Calculated properties

Q: What does SevenNet-l3i5 (machine-learned potential) give for Hf4CO3 (space group Pm-3m)?
A: The bulk modulus K is 318 GPa.

Task: estimate the PBEsol result for InCu2Ni (space group P4/mmm).
Answer: bulk modulus K 149 GPa

Q: What does PBEsol give for GaPtGe (space group F-43m)?
A: The bulk modulus K is 131 GPa.

Task: estimate the PET-OMAD-S (machine-learned potential) result for ZrAg2In (space group P4mm).
Answer: bulk modulus K 101 GPa

Task: estimate the SevenNet-0+D3(BJ) (machine-learned potential) result for NbLaSe4 (space group P2/c).
Answer: bulk modulus K 50 GPa

Q: What does HSEsol give for Al2ZnPdSr (space group I4mm)?
A: The bulk modulus K is 69 GPa.

Task: estimate the PBEsol result for PdSn2 (space group Fm-3m).
Answer: bulk modulus K 92 GPa

Task: estimate the MACE-MPA-0 (machine-learned potential) result for Zn2In3 (space group P-3m1) (remark: doubtful: it relaxed to a cell whose proportions differ from the given one's by over 8%).
Answer: bulk modulus K 36 GPa

Task: estimate the PBEsol result for ThCdK2Te3S (space group Pm).
Answer: bulk modulus K 20 GPa

Task: estimate the PBEsol result for GdSbO4 (space group P2/c).
Answer: bulk modulus K 130 GPa

Task: estimate the PBEsol result for In2ScYN4 (space group P2/m).
Answer: bulk modulus K 183 GPa

Q: What does PBEsol give for AgRbSe (space group P6_3/mmc)?
A: The bulk modulus K is 32 GPa.